a-InGaZnO (In:Ga:Zn = 1:1:2), Zn atom (bonded to 5 O at 1.93 to 2.24 Å), quenched sample no. 4, free of defects; r2SCAN with semicore states (remark: such values missed their lab check; a learned potential made the glass); ⁶⁷Zn quadrupolar coupling constant C_Q: 35.1 MHz
metallic silver (space group Fm$\bar{3}$m, no. 225), Zr solute–vacancy exchange jump into a neighboring Ag site, jump distance 2.9 Å, fractional displacement (0, 0.5, 0.5); PBEsol (remark: not checked against measurements; may depend on the cell's size); saddle-point energy relative to the initial state: 0.58 eV
amorphous In-Ga-Zn oxide (In:Ga:Zn = 1:3:2), O atom (neighbours Ga at 1.81 Å (which has 4 O), Zn at 1.93 Å (4 O), In at 2.09 Å (5 O)), defect-free, quenched sample 4; r2SCAN ΔSCF (remark: not checked against measurements; a learned potential made the glass); O 1s binding energy relative to the average for oxygen in the defect-free film: -0.23 eV
cyclo[CH$_2$CH$_2$CH$_2$CH$_2$CH]* → cyclo[CH$_2$CH$_2$CH$_2$CHCH]* + H* on Si-terminated IrSi(011) (b < a < c); r2SCAN+rVV10//rev-vdW-DF2 (remark: the same calculation in rev-vdW-DF2 missed its lab check); activation energy (E$_a$) relative to the adsorbed reactant state: 1.01 eV
clean Mo(110) surface, reaction MoO2Cl2 → MoO2Cl* + Cl* at a full inhibitor layer of trimethoxy(phenyl)silane (bound by SiPh(OMe)3 → SiC9H13O3* + ½ H2; 1.3 per nm²), A = 1.54 nm² per cell; optB88-vdW//r2SCAN+rVV10 (remark: not checked against measurements); reaction energy before product desorption, relative to the separated reactants: -4.75 eV
Hf$_{0.5}$Zr$_{0.5}$O$_2$, tetragonal, S.G. P42/nmc, cation sites 6.25% Lu and 6.25% Ta, σ = 0, single SQS configuration, Hf$_{14}$Zr$_{14}$Lu$_2$Ta$_2$O$_{64}$; HSE06 (remark: the same calculation in r2SCAN+rVV10 missed its lab check; the tetragonal cell is distorted, and is tetragonal only on average; linear only in small fields); ⟨ε^S⟩, static relative permittivity: 44.9; smallest principal value of ε$_r$^S (static): 19.4; ε$_2$^S (static, ε$_1$^S ≤ ε$_2$^S ≤ ε$_3$^S, principal values): 54.7; largest principal low-frequency dielectric constant, clamped (fixed strain): 60.5
F-terminated m-HfO$_2$($\bar{1}$11) (18.3 F nm⁻²), ligand transfer F* + B(CH3)3 → CH3* + BF(CH3)2, which hands CH3 to a top Hf atom (originally bonded to 5 F and 3 O), surface area of 1.31 nm² per cell; rev-vdW-DF2//r2SCAN+rVV10 (remark: r2SCAN+rVV10 missed its lab check on barriers; the starting site has a lower form; the surface is metastable, as it has a lower form); activation barrier relative to the adsorbed state: 1.32 eV; energy of the transition state relative to the isolated reactants: 1.01 eV; activation energy of the reverse reaction, measured from the adsorbed products: 0.27 eV; E$_a$,overall (largest rise from any state to a later one, incl. desorption): 1.32 eV
α-cristobalite SiO$_2$(101) slab terminated with F at an areal density of 4.9 nm⁻², etch step (*O)3SiF + CH3F(g) → (*O)2SiF2 + *OCH3 (CH3F breaking the Si-O back bond), simulation cell of 1.63 nm²; RPBE//r2SCAN+rVV10 (remark: r2SCAN+rVV10 missed its lab check on barriers); activation barrier relative to the adsorbed reactants: 2.80 eV; E(TS) − E(separated reactants): 2.90 eV; E$_a$,rev: 1.92 eV; ΔE‡_overall (maximum of E$_j$ − E$_i$ with state j after state i): 2.90 eV
amorphous Ta2O5, reaction Ta-O + HF → Ta-F + H-O of one molecule with one Ta-O bond, at one 2.07 Å bond picked as typical, with the attacked Ta bonded to 6 O, and the leaving O to 3 Ta at angles of 106° and 106° to the bond; transition-state theory on r2SCAN+rVV10 (remark: not checked against measurements; a learned potential made the glass; other bonds change too; the search is unsure in glasses with a metal; the attacked bond doesn't fully break; a higher saddle may lie on the way; no tunnelling or back reaction); log₁₀ of the elementary-step rate constant in s⁻¹ once the molecule has reached the bond, at 400 °C: 1.2; lg r at 400 °C (reaction frequency r per bond in s⁻¹, gas uptake equilibrated at 1 bar): -4.4; log₁₀ of the elementary-step rate constant in s⁻¹ once the molecule has reached the bond, at 900 °C: 6.1; lg r at 900 °C (reaction frequency r per bond in s⁻¹, gas uptake equilibrated at 1 bar): -0.2
single Nb atom on free-standing monolayer 1H-TaS$_2$ with one S of the top layer substituted by O; RPBE on rev-vdW-DF2 geometries (remark: the same calculation in r2SCAN+rVV10 missed its lab check); adsorption energy at the most stable site, relative to the isolated atom (positive = bound): 6.16 eV; transition-state energy for penetration relative to the free atom: -3.10 eV; energy at the most stable site relative to an adatom on the pristine sheet: -0.35 eV; energy change from an adatom on the pristine sheet to the transition state for crossing the sheet: 2.72 eV
gaseous Sc(SiH3)3⁻, doublet, anion of: tris(silyl)scandium; ωB97X-D3(BJ); E$_{ZPE}$: 1.866 eV
amorphous In-Ga-Zn oxide (In:Ga:Zn = 3:1:1), O atom (neighbours In at 2.08 Å (which has 6 O), In at 2.17 Å (5 O), In at 2.18 Å (4 O); 2.82 Å from the defect) at an O vacancy (charge 0; the missing O was bonded to 3 In; nearest metals In at 1.9 Å, In at 1.9 Å, In at 2.0 Å, Ga at 3.5 Å and In at 3.8 Å); r2SCAN (remark: not checked against measurements; a learned potential made the glass; with the core hole its sign may differ); initial-state O 1s binding energy relative to the average for oxygen in the defect-free film: -0.21 eV; initial-state oxygen 1s core-electron binding energy minus that of the same atom without the defect: 0.23 eV